Computed values

formula; case; functional; remark; on-site force constant of Au (softest direction) [eV/Å²]; on-site force constant of Au (intermediate direction) [eV/Å²]; on-site force constant of Au (stiffest direction) [eV/Å²]
3C-silicon carbide; gold-on-carbon substitution, q = +1; HSE06; "rough, as its electronic state depends on the k-points; the force constants are rough"; 14.2; 14.5; 21.1